Computed values

* bare amorphous Al2O3, surface Al atom (bonded to 3 O; 0.5 Å below the surface's top heavy atom): r²SCAN on r²SCAN+rVV10 geometries (remark: one small patch, and a learned potential made the glass) ground-state q_Bader(Al) 2.44 e, net Bader charge of the core-ionized aluminum atom, core-hole charge included 2.86 e
* wurtzite AlN (space group P63mc), C on N's site next to O on N's site, charge 0, atom: Al with 1 C at 1.88 Å, 2 N at 1.88 Å and 1 O at 2.03 Å, 1.9 Å from the defect: DFT (r2SCAN) Al Bader charge q (ground state) 2.36 e, Δq_Bader(Al) relative to the pristine bulk -0.04 e